Calculated properties

- Co2Pd3Ni3 in Cm, neutral Pd vacancy (next to 2 Co, 6 Ni and 4 Pd), 24-atom cell, from the pure elements: PET-OMat-S (machine-learned potential) formation energy 1.52 eV
- double perovskite ReZnBa₂O₆, neutral vacancy on the O sublattice (VO), 40-atom supercell, elemental reference states: r²SCAN formation energy 4.82 eV
- Nb₅Ge₂Sb in I4/mcm, tetragonal, neutral H interstitial defect (Hᵢ), 32-atom supercell, elemental reference states: PET-OMat-S (machine-learned potential) formation energy -0.36 eV
- InAgSr₆ in C2/m, monoclinic, neutral In self-interstitial (Inᵢ), 32-atom supercell, elemental reference states: PET-MAD-S 1.6 (machine-learned potential) formation energy -0.64 eV
- Ga₈As₅Sb₃ in Pmm2, orthorhombic, neutral vacancy on the Sb sublattice (VSb) (site 1 of 2), 32-atom supercell, elemental reference states: HSE06 (remark: doubtful: it includes the strain energy of another functional's geometry) formation energy 3.06 eV
- Sn₇Fe₃ in Im-3m, cubic, neutral vacancy on the Fe sublattice (VFe), in the tin-rich limit, using a cell of 40 atoms: PET-MAD-S 1.6 (machine-learned potential) formation energy 1.04 eV
- AlScN₂ in Pmc2₁, orthorhombic, neutral vacancy on the Al sublattice (VAl), 32-atom supercell, elemental reference states: PBEsol formation energy 6.90 eV
- Ca2PtAuN in P4/mmm, neutral Pt vacancy, 30-atom cell, from the pure elements: PBEsol formation energy 2.08 eV
- Ga₃In₂AsSb₄ in Imm2, orthorhombic, neutral vacancy on the In sublattice (VIn) (next to 2 As and 2 Sb), 30-atom supercell, elemental reference states: rev-vdW-DF2 (remark: doubtful: it includes the strain energy of another functional's geometry) formation energy 1.66 eV
- LaKSiSe₄ in P2₁, monoclinic, neutral vacancy on the K sublattice (VK), 28-atom supercell, elemental reference states: PBEsol formation energy 3.45 eV
- Ag₃AsSe₄ in P-43m, cubic, neutral Ag antisite on the As site (AgAs), 32-atom supercell, elemental reference states: PBEsol formation energy 0.80 eV
- Sc₅Sb₄Se in Immm, orthorhombic, neutral Sb self-interstitial (Sbᵢ), 30-atom supercell, elemental reference states: LDA (remark: doubtful: it includes the strain energy of another functional's geometry) formation energy 2.18 eV